compound  space group  system  method  resistivity times mean free path, ρλ (along c) [10⁻¹⁶ Ω m²]
Hf2Si  I4/mcm  on the lattice of Hf2Ge  DFT-r2SCAN  11.86